Calculated properties

compound, case, theory, remark, result
bare Ru(0001), "surface Ru atom (bonded to H and 9 Ru; level with the adsorbate-free surface's top heavy atom; one of 4 alike) beside reacted H2S (split into S (on Ru) and 2 × H (on Ru)), coverage 0.99 per nm²", PBEsol ΔSCF on r2SCAN+rVV10 geometries, other products may be lower, Ru 3d5/2 XPS peak position on a Fermi-referenced binding-energy scale calibrated with one measured line 279.71 eV; Ru 3d5/2 BE shift from the substrate signal -0.29 eV
gaseous Co(CO)4, name: tetracarbonylcobalt, B2GP-PLYP-D3(BJ)//ωB97X-D3(BJ), this method's mean absolute error is over its lab check's limit; spin-contaminated; a ground state's spin is unsure, adiabatic IP 7.63 eV
amorphous Al2O3 with 7.2 OH per 100 Å² of surface, "reaction O-H* + GaMe3 → O-GaMe2* + CH4 (GaMe3 = trimethylgallium) at a full inhibitor layer of aniline (bound by aniline + OH* → C6H6N* + H2O; 4.5 per nm²), less one molecule per cell,, supercell area of 1.11 nm²", rev-vdW-DF2//r2SCAN+rVV10, not checked against measurements; a higher saddle may lie on the way; one patch of a glass that a learned potential made; the slab has a lower form, "transition-state energy relative to the separated reactants 0.51 eV; activation barrier relative to the adsorbed state 1.28 eV; ΔE_TS, inhibited minus uninhibited surface, each at its best site 1.18 eV"
amorphous 5:1:6 indium-gallium-zinc oxide, "In atom (bonded to 5 O; 3.90 Å from the defect) at an O vacancy (charge +2; the missing O was bonded to 1 In, 1 Ga and 1 Zn; nearest metals Zn at 2.4 Å, Ga at 2.7 Å, In at 2.8 Å, Zn at 3.2 Å and Zn at 3.3 Å)", r²SCAN, "not checked against measurements; a learned potential made the glass; without the cell's charged background, about 0.2 eV higher per unit of positive charge; with the core hole its sign may differ", "initial-state ΔBE(In 1s) vs. the In mean in the defect-free film -0.15 eV; In 1s BE shift (initial state only, same atom, defective minus pristine) -0.19 eV"